Simulation summary

We ran LC-ωPBE-D3(BJ)/SMD//B3LYP-D4 on Ta–N bond cleavage in TaO(OH)₂-NHTaO(OH)₂ (a cluster model of an oxidized tantalum nitride surface) by HF₂⁻ in aqueous solution (3 additional explicit waters, etchant concentration 1 mol/L, via initial coordination of the entering group to the metal) (remark: this method missed its lab check; includes the metal's uptake of water; the metal may hold too few waters; forms with a further bridge, which can be much lower, were left out) and found that its ΔG of the product complex vs. separated reactants (25 °C) is -246.8 kJ mol⁻¹.
When SiF₃–OSiF₃ + H2O (aqueous Si–O cleavage, SiO₂ cluster model) (associative mechanism, in pure water, 3 extra water molecules treated explicitly) is calculated with ωB97M-V/SMD//B3LYP-D4 (remark: this method missed its lab check), the ΔG of the product complex vs. separated reactants (25 °C) is -6.9 kJ mol⁻¹.